Relaxed structures from a DFT study of these cases:
- an O vacancy with added H near the interface of orthorhombic Hf0.5Zr0.5O2(100) on amorphous SiO2
- an O vacancy near the interface of orthorhombic Hf0.5Zr0.5O2(100) on amorphous SiO2

They can include metastable forms and reference structures, such as a clean host or a free molecule. Learned potentials proposed many of the starting structures, and made any amorphous part.

A periodic cell (HHf25O173Si37Zr25, charge -1), relaxed in r2SCAN:
261
Lattice="11.3069 0 0 0.0483 11.343 0 0 0 25.8547" pbc="T T T"
O 9.705 7.97 -0.002
O 11.215 10.243 0.019
O 6.766 1.035 0.144
O 2.885 5.986 0.143
O 4.949 7.635 0.213
O 7.279 8.813 0.229
O 9.339 1.862 0.274
O 0.365 6.762 0.297
O 4.891 4.089 0.383
O 2.473 10.907 0.361
Zr 2.444 1.822 0.948
Zr 9.142 4.099 0.942
Hf 1.111 4.963 0.963
Hf 3.577 9.294 1.082
Zr 11.325 8.583 1.181
Hf 5.932 2.755 1.347
Zr 4.665 5.817 1.279
Zr 6.869 10.664 1.271
Hf 10.497 0.586 1.43
Hf 8.252 7.374 1.388
O 8.834 10.713 1.718
O 4.279 1.561 1.754
O 10.951 3.657 1.812
O 6.62 6.165 1.826
O 1.889 8.417 1.877
O 0.98 1.056 2.445
O 7.721 3.288 2.405
O 2.059 3.381 2.44
O 5.352 10.052 2.398
O 9.945 7.897 2.544
O 3.235 5.554 2.649
O 8.928 5.585 2.558
O 6.51 0.992 2.725
O 4.189 7.888 2.65
O 11.073 10.21 2.677
O 0.737 6.095 2.907
O 7.516 8.656 2.934
O 5.319 3.997 2.981
O 3.048 10.684 3.002
O 9.826 1.593 3.085
Zr 4.637 0.479 3.618
Zr 0.303 2.82 3.619
Zr 7.096 5.086 3.638
Zr 2.463 7.304 3.627
Zr 9.311 9.664 3.72
Hf 7.986 1.786 4.003
Hf 3.468 4.05 4.016
Hf 10.349 6.27 4.007
Hf 5.687 8.564 3.959
Hf 1.298 10.853 3.982
O 3.543 1.958 4.443
O 5.856 6.504 4.434
O 10.378 4.212 4.476
O 1.291 8.769 4.49
O 8.131 11.072 4.501
O 0.554 1.251 5.021
O 7.331 3.523 5.021
O 9.619 8.057 5.036
O 5.104 10.315 5.031
O 2.799 5.787 5.116
O 1.736 3.524 5.236
O 8.516 5.787 5.184
O 6.225 1.265 5.319
O 3.982 8.063 5.256
O 10.76 10.343 5.26
O 7.015 8.787 5.628
O 9.219 1.976 5.706
O 4.723 4.221 5.7
O 0.245 6.492 5.694
O 2.529 11.057 5.702
Zr 2.37 1.777 6.308
Zr 9.157 4.038 6.282
Zr 4.613 6.323 6.283
Zr 0.125 8.603 6.287
Zr 6.902 10.863 6.284
Hf 10.417 0.601 6.606
Hf 8.179 7.392 6.559
Hf 3.701 9.67 6.631
Hf 5.889 2.843 6.659
Hf 1.427 5.108 6.67
O 11.02 3.954 7.105
O 6.47 6.199 7.056
O 1.981 8.553 7.137
O 4.191 1.687 7.196
O 8.724 10.791 7.162
O 0.896 1.086 7.587
O 7.657 3.406 7.645
O 9.944 7.914 7.614
O 3.206 5.647 7.71
O 5.472 10.202 7.677
O 8.831 5.662 7.798
O 4.336 7.959 7.848
O 11.077 10.192 7.834
O 6.58 1.124 7.971
O 2.045 3.394 7.987
O 7.553 8.496 8.24
O 9.822 1.759 8.303
O 0.82 6.274 8.326
O 5.261 3.937 8.408
O 3.134 10.788 8.396
Zr 6.994 5.208 8.877
Zr 2.577 7.418 8.903
Zr 9.216 9.693 8.91
Zr 4.846 0.607 9.037
Zr 0.182 2.875 8.95
Hf 10.277 6.364 9.15
Hf 1.268 10.82 9.143
Hf 8.009 1.911 9.329
Hf 5.757 8.666 9.267
Hf 3.508 4.025 9.41
O 10.354 4.358 9.693
O 5.736 6.584 9.69
O 1.305 8.771 9.681
O 3.613 1.982 9.985
O 8.484 11.303 9.959
O 0.66 1.207 10.103
O 7.331 3.679 10.237
O 9.71 8.104 10.208
O 2.777 5.815 10.322
O 5.228 10.387 10.305
O 8.415 6.004 10.377
O 10.804 10.334 10.365
O 3.94 8.179 10.534
O 6.338 1.352 10.654
O 1.672 3.544 10.717
O 7.322 9.046 10.686
O 9.374 2.241 10.946
O 0.075 6.526 11.002
O 2.377 10.931 11.132
O 4.786 4.356 11.156
Zr 0.171 8.64 11.448
Zr 2.231 1.618 11.524
Zr 9.039 4.293 11.523
Zr 4.489 6.402 11.519
Hf 10.069 0.459 11.58
Hf 8.305 7.576 11.738
Zr 6.841 10.85 11.783
Hf 1.279 5.284 11.915
Hf 6.3 3.154 12.096
O 6.398 6.783 12.168
O 1.873 8.262 12.302
Hf 3.38 9.559 12.31
O 10.864 4.053 12.528
O 8.469 0.032 12.601
O 0.314 1.512 12.616
O 9.87 8.144 12.915
O 10.935 10.315 12.919
O 3.074 5.834 12.988
O 8.546 5.767 13.022
O 3.503 1.38 13.053
O 5.09 10.665 13.069
O 4.57 8.015 13.191
O 7.185 8.935 13.171
O 6.156 1.525 13.296
Si 0.204 2.893 13.424
O 1.779 3.404 13.444
Si 6.13 7.781 13.495
O 0.771 6.039 13.748
Si 4.816 0.779 13.794
O 6.458 4.325 13.767
Si 10.309 9.291 14.014
H 4.222 3.601 14.071
O 2.64 10.011 14.134
Si 7.489 5.453 14.255
Si 2.221 6.244 14.389
Si 2.902 3.61 14.669
O 6.626 6.816 14.699
O 10.857 2.674 14.841
O 0.285 8.781 14.842
O 9.159 9.59 15.124
O 2.554 7.585 15.196
Si 1.859 9.054 15.156
O 4.692 0.827 15.436
O 2.592 5.014 15.397
O 8.405 5.156 15.57
O 2.66 2.395 15.712
O 0.262 0.317 15.955
Si 10.922 1.771 16.173
Si 4.003 1.886 16.462
O 9.509 7.397 16.516
O 9.381 1.55 16.603
O 4.891 3.259 16.636
Si 9.184 8.98 16.643
Si 9.287 5.817 16.748
O 1.776 9.653 16.684
O 10.659 4.979 16.97
Si 0.509 10.549 17.138
O 0.403 2.632 17.292
O 7.387 3.089 17.3
O 10.418 9.732 17.4
O 7.76 9.181 17.452
Si 5.962 3.644 17.785
Si 8.578 2.174 17.851
O 3.684 1.365 17.967
Si 10.952 3.824 18.082
O 6.063 5.216 18.186
O 8.618 5.616 18.198
O 0.78 0.034 18.497
O 7.966 0.948 18.693
O 9.616 3.102 18.695
Si 7.046 8.939 18.918
O 5.539 2.807 19.103
Si 7.303 5.842 19.064
O 5.428 9.08 19.189
O 0.547 4.371 19.281
Si 4.275 1.852 19.41
O 7.282 7.415 19.357
O 1.223 6.917 19.665
O 7.754 9.974 19.939
Si 8.395 0.086 19.985
Si 0.275 10.978 19.963
O 0.521 9.399 20.057
O 10.024 11.284 20.062
O 4.805 0.566 20.203
Si 1.093 5.442 20.329
O 3.28 2.635 20.438
O 3.048 8.72 20.397
O 7.428 5.062 20.465
Si 1.505 8.247 20.554
Si 4.653 8.786 20.609
O 2.562 5.07 20.857
O 0.948 0.449 21.14
O 5.017 4.418 21.218
O 7.946 0.91 21.272
O 5.17 7.432 21.339
Si 3.515 3.922 21.433
O 0.147 5.528 21.644
Si 6.524 4.616 21.724
O 5.015 9.91 21.721
Si 4.693 0.146 21.768
O 1.032 7.948 22.078
O 3.242 0.434 22.344
O 7.116 3.237 22.294
Si 7.213 1.646 22.47
Si 1.672 0.657 22.556
O 5.754 0.977 22.657
Si 0.439 6.619 22.817
O 6.474 5.77 22.86
Si 5.446 7.026 22.891
O 3.323 3.705 23.03
O 1.373 2.134 23.147
O 4.069 6.685 23.639
O 10.392 6.76 23.675
O 6.16 8.227 23.731
O 1.237 10.909 23.661
O 8.134 1.406 23.779
O 1.611 6.211 23.832
Si 2.49 2.846 24.133
Si 2.813 6.942 24.665
O 3.309 1.72 24.931
O 2.65 8.469 25.163
Si 5.886 8.666 25.247
Si 7.96 1.885 25.288
Si 10.207 6.425 25.267
Si 1.164 11.078 25.253
O 1.876 3.568 25.495
O 10.71 4.781 25.515
O 7.459 3.385 25.633
O 5.221 10.092 25.634
O 0.614 1.204 25.771
O 8.659 5.876 25.799

A periodic cell (HHf25O173Si37Zr25, net moment 1 μB), relaxed in r2SCAN:
261
Lattice="11.3069 0 0 0.0483 11.343 0 0 0 25.8547" pbc="T T T"
O 9.7 7.973 -0.002
O 11.207 10.253 0.023
O 2.88 5.992 0.143
O 6.76 1.042 0.15
O 4.949 7.64 0.211
O 7.276 8.816 0.235
O 9.332 1.867 0.281
O 0.358 6.762 0.3
O 4.883 4.087 0.399
O 2.466 10.909 0.362
Zr 2.445 1.825 0.943
Zr 9.139 4.101 0.94
Hf 1.106 4.962 0.95
Hf 3.572 9.29 1.061
Zr 11.319 8.587 1.174
Zr 4.661 5.825 1.271
Zr 6.863 10.668 1.266
Hf 10.493 0.591 1.429
Hf 5.932 2.755 1.353
Hf 8.25 7.376 1.387
O 8.829 10.715 1.727
O 4.277 1.561 1.761
O 10.947 3.661 1.818
O 6.615 6.167 1.834
O 1.883 8.422 1.878
O 7.72 3.292 2.416
O 2.06 3.385 2.446
O 5.35 10.059 2.399
O 0.973 1.062 2.45
O 9.943 7.9 2.544
O 8.926 5.587 2.564
O 4.187 7.894 2.645
O 6.511 0.996 2.735
O 3.243 5.559 2.654
O 11.07 10.212 2.679
O 0.738 6.098 2.916
O 7.514 8.655 2.944
O 5.321 3.987 3.002
O 3.043 10.691 3.013
O 9.823 1.595 3.097
Zr 4.631 0.48 3.611
Zr 0.301 2.824 3.614
Zr 7.092 5.086 3.636
Zr 2.458 7.307 3.613
Zr 9.304 9.669 3.712
Hf 7.984 1.79 4.006
Hf 3.467 4.051 4.013
Hf 10.345 6.274 4.001
Hf 5.681 8.567 3.951
Hf 1.291 10.859 3.977
O 5.849 6.505 4.444
O 3.538 1.958 4.452
O 10.375 4.215 4.491
O 1.286 8.772 4.494
O 8.129 11.075 4.512
O 0.551 1.255 5.028
O 7.331 3.527 5.037
O 9.618 8.062 5.038
O 5.101 10.317 5.031
O 2.796 5.789 5.119
O 1.731 3.527 5.241
O 8.509 5.793 5.188
O 6.224 1.269 5.333
O 3.976 8.066 5.254
O 10.752 10.352 5.266
O 7.01 8.789 5.635
O 9.214 1.982 5.728
O 4.717 4.221 5.718
O 0.237 6.495 5.705
O 2.517 11.056 5.713
Zr 2.367 1.774 6.297
Zr 9.154 4.045 6.278
Zr 4.608 6.325 6.27
Zr 0.124 8.609 6.274
Zr 6.898 10.86 6.278
Hf 8.179 7.399 6.55
Hf 10.415 0.605 6.606
Hf 3.696 9.667 6.619
Hf 5.888 2.844 6.66
Hf 1.423 5.113 6.657
O 11.015 3.958 7.129
O 6.468 6.202 7.068
O 1.978 8.545 7.14
O 4.187 1.692 7.202
O 8.718 10.803 7.176
O 0.886 1.1 7.598
O 9.944 7.922 7.617
O 7.653 3.41 7.671
O 3.202 5.642 7.713
O 5.462 10.202 7.674
O 8.833 5.663 7.8
O 4.335 7.955 7.848
O 11.074 10.197 7.837
O 6.572 1.125 7.99
O 2.05 3.389 7.981
O 7.554 8.498 8.248
O 9.818 1.761 8.349
O 0.824 6.261 8.34
O 5.269 3.935 8.443
O 3.124 10.786 8.399
Zr 0.202 2.872 8.94
Zr 6.986 5.22 8.86
Zr 2.573 7.42 8.894
Zr 9.22 9.703 8.904
Zr 4.82 0.602 9.022
Hf 10.278 6.385 9.133
Hf 1.258 10.818 9.147
Hf 7.997 1.904 9.328
Hf 5.753 8.671 9.257
Hf 3.485 4.026 9.389
O 10.348 4.355 9.732
O 5.728 6.572 9.699
O 1.292 8.765 9.68
O 3.6 1.98 9.987
O 8.473 11.307 9.977
O 0.642 1.208 10.111
O 9.706 8.108 10.205
O 7.348 3.696 10.289
O 2.79 5.813 10.324
O 5.234 10.395 10.298
O 8.433 5.995 10.363
O 10.793 10.335 10.371
O 3.942 8.184 10.533
O 6.325 1.371 10.669
O 1.658 3.548 10.697
O 7.305 9.034 10.697
O 9.301 2.251 11.04
O 0.049 6.511 11.013
O 2.364 10.923 11.135
O 4.744 4.303 11.21
Zr 2.216 1.615 11.521
Zr 9.1 4.303 11.468
Zr 4.485 6.42 11.519
Zr 0.167 8.638 11.452
Hf 10.056 0.448 11.602
Hf 8.31 7.574 11.733
Zr 6.832 10.822 11.788
Hf 1.294 5.293 11.914
Hf 6.215 3.111 12.026
O 6.409 6.738 12.162
O 1.875 8.24 12.287
Hf 3.372 9.552 12.31
O 10.878 4.055 12.52
O 8.45 0.014 12.616
O 0.306 1.518 12.617
O 9.867 8.155 12.908
O 10.932 10.322 12.922
O 3.494 1.364 13.043
O 3.086 5.836 12.987
O 8.608 5.761 12.984
O 5.09 10.643 13.075
O 4.584 7.989 13.177
O 7.19 8.893 13.181
O 6.103 1.533 13.279
Si 0.218 2.898 13.428
O 1.796 3.405 13.428
Si 6.14 7.731 13.493
O 6.644 4.238 13.669
O 0.784 6.03 13.749
Si 4.792 0.753 13.803
Si 10.307 9.294 14.019
H 4.243 3.599 14.05
O 2.637 10.001 14.126
Si 7.571 5.427 14.231
Si 2.232 6.243 14.393
Si 2.921 3.609 14.658
O 6.637 6.735 14.676
O 10.863 2.69 14.838
O 0.289 8.772 14.826
O 9.158 9.597 15.123
O 2.561 7.586 15.195
Si 1.857 9.052 15.16
O 4.68 0.802 15.439
O 2.618 5.01 15.39
O 8.482 5.143 15.541
O 2.673 2.39 15.688
O 0.264 0.328 15.949
Si 10.926 1.783 16.175
Si 4.003 1.878 16.464
O 9.51 7.406 16.505
O 9.386 1.566 16.598
O 4.903 3.244 16.619
Si 9.182 8.988 16.646
O 1.771 9.66 16.678
Si 9.315 5.825 16.751
O 10.693 5.006 16.995
Si 0.508 10.561 17.138
O 0.416 2.644 17.285
O 7.392 3.097 17.301
O 7.755 9.185 17.444
O 10.419 9.742 17.393
Si 5.961 3.64 17.783
Si 8.586 2.185 17.854
O 3.669 1.369 17.965
Si 10.973 3.83 18.092
O 6.052 5.214 18.177
O 8.604 5.615 18.173
O 0.78 0.045 18.494
O 7.977 0.958 18.695
O 9.629 3.114 18.691
Si 7.044 8.944 18.915
O 5.531 2.801 19.094
Si 7.295 5.843 19.051
O 5.427 9.087 19.189
O 0.573 4.358 19.294
O 7.279 7.415 19.341
Si 4.264 1.853 19.412
O 1.229 6.916 19.666
O 7.761 9.976 19.93
Si 8.402 0.088 19.984
O 0.527 9.4 20.043
Si 0.28 10.98 19.961
O 10.031 11.287 20.063
O 4.79 0.564 20.201
Si 1.105 5.443 20.336
O 3.273 2.641 20.439
O 3.05 8.725 20.401
O 7.429 5.064 20.451
Si 1.507 8.249 20.551
Si 4.654 8.791 20.61
O 2.575 5.083 20.871
O 0.958 0.447 21.137
O 5.026 4.407 21.218
O 7.951 0.904 21.276
O 5.171 7.435 21.337
Si 3.522 3.925 21.435
O 0.15 5.529 21.645
Si 6.534 4.616 21.717
O 5.021 9.914 21.723
Si 4.693 0.149 21.768
O 1.027 7.954 22.075
O 7.136 3.243 22.288
O 3.246 0.432 22.358
Si 7.217 1.65 22.465
Si 1.675 0.656 22.555
O 5.753 0.992 22.649
Si 0.436 6.625 22.812
O 6.479 5.771 22.853
Si 5.45 7.025 22.885
O 3.33 3.707 23.034
O 1.376 2.132 23.15
O 4.074 6.687 23.642
O 10.39 6.761 23.674
O 6.167 8.224 23.73
O 1.231 10.912 23.663
O 8.129 1.408 23.783
O 1.607 6.216 23.833
Si 2.492 2.848 24.129
Si 2.813 6.942 24.657
O 3.311 1.726 24.939
O 2.649 8.469 25.163
Si 5.889 8.668 25.241
Si 7.954 1.89 25.288
Si 10.201 6.427 25.263
Si 1.158 11.086 25.252
O 1.875 3.571 25.493
O 10.704 4.781 25.515
O 7.453 3.389 25.642
O 5.222 10.094 25.63
O 0.611 1.211 25.778
O 8.656 5.879 25.804

A periodic cell (HHf25O173Si37Zr25, charge -1), relaxed in r2SCAN:
261
Lattice="11.3069 0 0 0.0483 11.343 0 0 0 25.8547" pbc="T T T"
O 11.222 10.24 0.023
O 2.893 5.979 0.131
O 6.739 1.056 0.185
O 4.97 7.628 0.205
O 7.29 8.817 0.217
O 9.32 1.88 0.289
O 0.379 6.765 0.277
O 4.868 4.084 0.409
O 2.479 10.901 0.355
Zr 2.443 1.834 0.933
Hf 1.117 4.963 0.95
Zr 9.135 4.118 0.965
Hf 3.585 9.279 1.046
Zr 11.324 8.579 1.183
Zr 4.665 5.823 1.284
Zr 6.862 10.665 1.274
Hf 10.492 0.596 1.435
Hf 5.924 2.768 1.388
Hf 8.252 7.384 1.384
O 8.829 10.726 1.72
O 4.266 1.571 1.758
O 10.944 3.675 1.825
O 6.623 6.17 1.835
O 1.897 8.423 1.854
O 0.974 1.078 2.45
O 7.721 3.304 2.444
O 2.057 3.402 2.417
O 5.339 10.069 2.391
O 9.933 7.915 2.545
O 3.227 5.576 2.65
O 8.925 5.604 2.573
O 4.194 7.902 2.645
O 6.502 1.009 2.746
O 11.07 10.223 2.679
O 0.727 6.125 2.909
O 7.507 8.677 2.933
O 5.317 4.022 3.003
O 3.038 10.7 3.021
O 9.823 1.599 3.102
Zr 4.621 0.493 3.623
Zr 0.297 2.842 3.619
Zr 2.461 7.328 3.622
Zr 7.096 5.11 3.658
Zr 9.308 9.687 3.726
Hf 7.982 1.802 4.027
Hf 3.459 4.078 4.022
Hf 10.343 6.297 4.017
Hf 5.683 8.586 3.964
Hf 1.29 10.876 3.987
O 3.528 1.985 4.44
O 5.855 6.526 4.448
O 10.365 4.234 4.495
O 1.278 8.786 4.483
O 8.123 11.087 4.505
O 0.549 1.28 5.042
O 9.612 8.089 5.05
O 5.103 10.334 5.031
O 7.33 3.553 5.059
O 2.793 5.817 5.12
O 1.711 3.559 5.208
O 8.51 5.826 5.21
O 6.224 1.29 5.323
O 3.984 8.082 5.258
O 10.763 10.377 5.273
O 9.211 2.002 5.749
O 4.715 4.248 5.707
O 0.226 6.517 5.704
O 7.003 8.801 5.656
O 2.513 11.075 5.713
Zr 2.354 1.809 6.295
Zr 9.15 4.079 6.303
Zr 4.619 6.348 6.293
Zr 0.124 8.633 6.293
Zr 6.896 10.889 6.3
Hf 10.419 0.626 6.631
Hf 8.172 7.429 6.6
Hf 3.688 9.681 6.633
Hf 5.903 2.872 6.664
Hf 1.417 5.14 6.662
O 10.999 3.976 7.148
O 6.48 6.226 7.089
O 1.979 8.531 7.119
O 8.74 10.807 7.136
O 4.183 1.719 7.168
O 0.889 1.139 7.639
O 9.95 7.95 7.639
O 7.676 3.428 7.704
O 3.2 5.664 7.704
O 5.451 10.231 7.669
O 8.835 5.692 7.837
O 6.565 1.166 7.947
O 2.061 3.401 7.887
O 4.326 7.981 7.869
O 11.1 10.232 7.856
O 0.811 6.264 8.34
O 7.561 8.546 8.318
O 9.813 1.734 8.406
O 5.293 3.955 8.407
O 3.096 10.802 8.385
Zr 0.245 2.892 8.944
Zr 7.001 5.232 8.919
Zr 2.561 7.439 8.911
Zr 9.264 9.746 8.905
Zr 4.787 0.645 8.99
Hf 10.274 6.418 9.2
Hf 1.272 10.871 9.225
Hf 7.989 1.91 9.33
Hf 3.483 4.052 9.347
Hf 5.749 8.705 9.307
O 5.744 6.607 9.682
O 1.267 8.794 9.653
O 10.341 4.346 9.8
O 3.545 1.996 9.946
O 8.221 11.237 9.851
O 0.605 1.252 10.207
O 9.677 8.156 10.231
O 2.793 5.829 10.292
O 5.175 10.455 10.283
O 7.385 3.709 10.371
O 8.47 5.99 10.407
O 10.744 10.401 10.409
O 1.596 3.588 10.502
O 6.219 1.441 10.58
O 3.947 8.206 10.555
O 7.081 8.951 10.932
O 0.091 6.523 11.019
O 9.201 2.181 11.142
O 4.722 4.297 11.056
O 2.3 10.896 11.155
Zr 9.129 4.28 11.503
Zr 4.503 6.409 11.5
Zr 0.217 8.658 11.467
Zr 2.223 1.725 11.599
Hf 10.212 0.486 11.745
Zr 6.846 10.97 11.663
Hf 8.316 7.582 11.836
Hf 1.336 5.202 11.894
Hf 6.046 3.052 12.04
O 6.456 6.425 12.154
O 1.918 8.297 12.296
Hf 3.438 9.592 12.298
O 8.6 11.102 12.499
O 10.876 3.965 12.603
O 0.4 1.565 12.76
O 3.633 1.071 12.895
O 2.361 3.412 12.921
O 3.067 5.903 12.914
O 9.956 8.241 12.889
O 8.854 5.86 12.995
O 11.099 10.369 13
O 6.247 1.316 13.126
O 5.268 10.449 13.111
O 7.562 3.841 13.18
O 4.702 7.813 13.192
H 4.974 3.534 13.477
O 7.377 8.338 13.531
Si 6.185 7.299 13.568
Si 4.92 0.598 13.749
Si 0.046 2.864 13.729
O 0.797 5.938 13.73
Si 10.407 9.322 14.035
Si 7.863 5.183 14.11
O 2.771 9.896 14.177
Si 2.26 6.149 14.356
Si 2.076 3.421 14.563
O 6.561 6.071 14.608
O 10.197 2.272 14.715
O 0.356 8.713 14.84
O 9.261 9.666 15.133
O 2.574 4.814 15.243
O 2.58 7.457 15.232
Si 1.933 8.957 15.171
O 4.818 0.81 15.365
O 2.703 2.239 15.457
O 8.718 4.955 15.462
O 0.154 0.221 15.945
Si 10.639 1.596 16.128
Si 4.043 1.925 16.278
O 9.451 7.375 16.371
O 4.921 3.292 16.468
Si 9.213 8.965 16.608
Si 9.375 5.8 16.682
O 1.821 9.615 16.675
O 9.25 1.268 16.872
O 0.231 2.623 17.033
O 10.786 5.091 17.04
Si 0.529 10.479 17.125
O 7.38 3.092 17.287
O 7.782 9.18 17.406
O 10.479 9.598 17.42
Si 5.925 3.674 17.672
O 3.659 1.441 17.799
Si 8.505 2.179 17.973
Si 10.979 3.798 18.008
O 6.033 5.25 18.068
O 8.582 5.6 18.06
O 0.868 11.329 18.472
O 9.625 3.147 18.654
Si 7.043 8.927 18.859
O 7.807 1.143 18.982
O 5.445 2.877 18.992
Si 7.285 5.838 18.95
O 5.419 9.034 19.126
O 0.633 4.238 19.224
Si 4.21 1.882 19.272
O 7.306 7.403 19.288
O 1.166 6.854 19.608
O 7.717 9.972 19.888
Si 0.254 10.938 19.918
O 10 11.259 19.887
Si 8.376 0.066 20.041
O 0.503 9.36 20.044
O 4.73 0.58 20.062
O 3.226 2.634 20.344
O 7.398 5.036 20.341
Si 1.104 5.369 20.27
O 3.032 8.638 20.326
Si 1.481 8.183 20.497
Si 4.635 8.759 20.547
O 2.594 5.079 20.802
O 0.849 0.41 21.142
O 5.022 4.336 21.202
O 5.176 7.435 21.318
Si 3.502 3.887 21.373
O 8.08 0.683 21.479
Si 4.644 0.172 21.634
Si 6.545 4.57 21.629
O 0.174 5.442 21.608
O 4.97 9.934 21.616
O 1.03 7.876 22.025
O 7.202 3.188 22.134
O 3.2 0.451 22.245
Si 7.219 1.61 22.447
Si 1.633 0.637 22.525
O 5.715 1.02 22.504
O 6.502 5.731 22.768
Si 0.454 6.549 22.778
Si 5.47 6.989 22.854
O 3.275 3.668 22.967
O 1.327 2.106 23.134
O 4.106 6.634 23.627
O 10.413 6.706 23.651
O 6.18 8.186 23.714
O 1.254 10.893 23.66
O 8.042 1.447 23.824
O 1.634 6.179 23.804
Si 2.455 2.831 24.097
Si 2.837 6.913 24.634
O 3.283 1.715 24.905
O 2.688 8.446 25.126
Si 5.903 8.653 25.225
Si 7.924 1.913 25.329
Si 10.216 6.42 25.254
Si 1.168 11.076 25.251
O 1.86 3.57 25.464
O 10.705 4.778 25.527
O 5.235 10.081 25.608
O 7.433 3.413 25.685
O 0.609 1.2 25.773
O 8.662 5.883 25.801
O 9.715 7.966 25.839
